The reaction [C4H10O3Si]H* + Hf(NMe2)4 → [C4H10O3Si]Hf(NMe2)3* + HNMe2 (Hf(NMe2)4 = tetrakis(dimethylamido)hafnium) at a full inhibitor layer of butyltrihydroxysilane (bound by Si(nBu)(OH)3 + NH2* → SiC4H11O3* + NH3; 3.4 per nm²), less one molecule per cell, on amorphous Si3N4 with 4.3×10¹⁴ cm⁻² NH2 and 4.3×10¹⁴ cm⁻² NH (1.16 nm² cell) was studied in rev-vdW-DF2//r²SCAN+rVV10 (remark: not checked against measurements; its edge-sharing tetrahedra may be unusually reactive; one patch of a glass that a learned potential made; the reference layer relaxed to a lower form; the slab has a lower form), where its reaction energy from the separated reactants to the adsorbed products equals -1.66 eV.

Within optB88-vdW//r²SCAN+rVV10, the reaction HCOOH → CHO2* + H* (by C-H scission) on clean Mo(110) surface (1.12 nm² cell) (remark: not checked against measurements) is found to have a reaction energy from the separated reactants to the adsorbed products of -2.03 eV.

The reaction [C2H5O]* + Hf(OtBu)4 → OtBu* + [C2H5O]Hf(OtBu)3 (Hf(OtBu)4 = tetrakis(tert-butoxo)hafnium) at a full inhibitor layer of ethanol (bound by EtOH → C2H5O* + ½ H2; 5.7 per nm²), less one molecule per cell, on clean Ru(0001) surface (1.57 nm² cell) was studied in optB88-vdW//r²SCAN+rVV10 (remark: not checked against measurements), where its reaction energy from the separated reactants to the adsorbed products equals -0.05 eV.

Within r²SCAN+rVV10, the reaction O-H* + HfCp(NMe2)3 → O-Hf(C5H5)(NMe2)2* + HNMe2 (HfCp(NMe2)3 = (cyclopentadienyl)tris(dimethylamido)hafnium) at a full inhibitor layer of methanethiol (bound by MeSH + OH* → CH3S* + H2O; 3.3 per nm²) on amorphous HfO2 with 6.7 OH per nm² (1.19 nm² cell) (remark: not checked against measurements; a spectator ligand has slipped on or left its metal; one patch of a glass that a learned potential made) is found to have a reaction energy from the separated reactants to the adsorbed products of -0.45 eV.

Within rev-vdW-DF2//r²SCAN+rVV10, the reaction OH* + APTES → C9H22NO3Si* + H2O (APTES = (3-aminopropyl)triethoxysilane) on methylated amorphous SiO2 with 2.8 × 10¹⁴ Si-CH3/cm² and 1.4 × 10¹⁴ OH/cm² (SiOCH model) (1.45 nm² cell) (remark: not checked against measurements; one patch of a glass that a learned potential made; the slab may have a lower form) is found to have a reaction energy from the separated reactants to the adsorbed products of -0.50 eV, a reaction energy from the separated reactants to the separated products of -0.12 eV and an energy cost of desorbing the volatile by-product of 0.38 eV.

the surface dissociation step HfCl2* + * → HfCl* + Cl* on Hf/N-terminated HfN(100) was studied in r²SCAN+rVV10//rev-vdW-DF2 (remark: this method puts whole depositions too far uphill; the program warned about an electronic state), where its reaction energy for separately adsorbed reactants and products equals 0.82 eV.

The reaction SnCl4 → SnCl3* + Cl* on a-Al2O3 with a surface OH coverage of 7.2 per nm² (1.11 nm² cell) was studied in rev-vdW-DF2//r²SCAN+rVV10 (remark: not checked against measurements; one patch of a glass that a learned potential made; other bonds change too; the slab has a lower form), where its reaction energy from the separated reactants to the adsorbed products equals -0.87 eV.

Within optB88-vdW//r²SCAN+rVV10, the reaction HfCl4 → HfCl3* + Cl* at a full inhibitor layer of ethanol (bound by EtOH → C2H5O* + ½ H2; 6.7 per nm²) on clean W(110) surface (1.48 nm² cell) (remark: not checked against measurements; a product has no bond to the surface, and might desorb; includes a rearrangement of the surface; the inhibitors move aside, over an unknown barrier) is found to have a reaction energy from the separated reactants to the adsorbed products of -1.23 eV.